clean Co(0001) surface, surface Co atom (bonded to 9 Co, and to O of the adsorbate; 0.1 Å above the adsorbate-free surface's top heavy atom; one of 2 alike) beside intact adsorbed acetone, adsorption density 1.19 nm⁻² | r2SCAN ΔSCF on r2SCAN+rVV10 geometries (remark: its calibration, in a metal, may not carry over; about the mean of a spin-split line) | Co 2p3/2 binding energy (referenced to the Fermi level, calibrated to one measured line): 778.35 eV
clean Rh(111) surface, Co atom (in C5H5Co; bonded to 5 C, and to 3 Rh of the surface) of the adsorbed product of the step Co(C5H5)(CO)* → Co(C5H5)* + CO* (earlier: CoCp(CO)2 dissociates at its bond to CO), adsorption density 1.01 nm⁻² | RPBE ΔSCF on r2SCAN+rVV10 geometries (remark: its lab check passed, but had no case like this; may be in another magnetic state; its calibration, in a metal, may not carry over; the product may have lower forms; less sure for a transition metal in a compound) | Co 2p3/2 binding energy (referenced to the Fermi level, calibrated to one measured line): 778.32 eV
bare Ir(111), Co atom (bonded to 6 C, and to 3 Ir of the surface) of intact adsorbed CoCp2, coverage 0.98 per nm² | RPBE ΔSCF on r2SCAN+rVV10 geometries (remark: its lab check passed, but had no case like this; partly dissociated, with a bond stretched by over 18%; may be in another magnetic state; its calibration, in a metal, may not carry over; less sure for a transition metal in a compound) | Co 2p3/2 binding energy (referenced to the Fermi level, calibrated to one measured line): 778.27 eV
clean Cu(111) surface, Co atom (in C11H10Co2O5; bonded to 5 C, and to Cu of the surface) of the adsorbed product of the step CCTBA → CO* + C11H10Co2O5* (CCTBA dissociates at its Co-C bond), adsorption density 1.14 nm⁻² | r2SCAN ΔSCF on r2SCAN+rVV10 geometries (remark: its lab check passed, but had no case like this; its calibration, in a metal, may not carry over; the product may have lower forms; less sure for a transition metal in a compound) | Co 2p3/2 binding energy (referenced to the Fermi level, calibrated to one measured line): 779.52 eV
bare Pt(111), Co atom (in C6H5CoO; bonded to 6 C, and to 2 Pt of the surface) of the adsorbed product of the step CoCp(CO)2 → Co(C5H5)(CO)* + CO*, coverage 0.94 per nm² | r2SCAN ΔSCF on r2SCAN+rVV10 geometries (remark: its lab check passed, but had no case like this; not fully relaxed in its magnetic state; its calibration, in a metal, may not carry over; the product may have lower forms; less sure for a transition metal in a compound) | Co 2p3/2 binding energy (referenced to the Fermi level, calibrated to one measured line): 778.63 eV
uncovered (111) face of CoSi2 with a terminal silicon–cobalt–silicon trilayer, surface Co atom (bonded to 7 Si, and to W of the adsorbate; 0.7 Å below the adsorbate-free surface's top heavy atom) beside intact adsorbed WOCl4, adsorption density 0.91 nm⁻² | RPBE ΔSCF on r2SCAN+rVV10 geometries (remark: its lab check passed, but had no case like this; partly dissociated, with a bond stretched by over 18%; its calibration, in a metal, may not carry over; at best metastable, as a reacted form is lower) | Co 2p3/2 binding energy (referenced to the Fermi level, calibrated to one measured line): 778.59 eV